First-principles data

r²SCAN ΔSCF on r²SCAN+rVV10 geometries gives a surface Rh atom (bonded to 9 Rh, and to 2 C of the adsorbate; 0.2 Å above the adsorbate-free surface's top heavy atom; one of 2 alike) beside intact adsorbed Ru(EtCp)2 on bare Rh(111) (coverage 1.01 per nm²) (remark: its lab check passed, but had no case like this; partly dissociated, with a bond stretched by over 18%) a Rh 3d5/2 core-level binding energy (CLBE, Fermi-level reference, aligned to one measured peak) of 307.19 eV, a Rh 3d5/2 binding energy shift relative to the substrate peak of -0.03 eV, an initial-state term of ΔEB(Rh 3d5/2) relative to the substrate line of -0.29 eV and a final-state contribution to the Rh 3d5/2 core-level shift relative to the substrate peak of 0.26 eV.